Q: What does rev-vdW-DF2//r2SCAN+rVV10 give for the reaction 1/2 H2(g) → H(surface) on initially bare Al(100), after adsorbing 25.1 H per nm² (1.27 nm² cell) (remark: r2SCAN+rVV10 missed its lab check; a rebuilt layer, which a real surface needn't reach)?
A: The average reaction energy from zero to this coverage is 0.02 eV and the mean ΔE_rxn from 18.9 nm⁻² up to this coverage is -0.02 eV.

Q: What does HISS give for substitutional selenium on the oxygen site in monoclinic HfO₂ (O site type: 4 × Hf at mean 2.20 Å, spin polarization 0 μB at q = +6 and 1 μB at q = +5, metastable minimum used for q = +6) (remark: it has rearranged away from the named sites; one charge is never the lowest (negative U); an unsure charge correction; the carrier changes its orbital on the way; one vibration describes it poorly; the host also self-traps holes; such barriers missed their lab check, and real ones can be far lower)?
A: The classical thermal barrier for hole capture from the 1D configuration-coordinate model, starting charge state +5 is 0.37 eV and the Marcus barrier for hole capture in charge state +5 is 0.27 eV.